{"compound": "Lu2Bi3", "space_group": "P4/nmm", "method": "r²SCAN+rVV10", "magnetization M [μB/atom]": 0.00}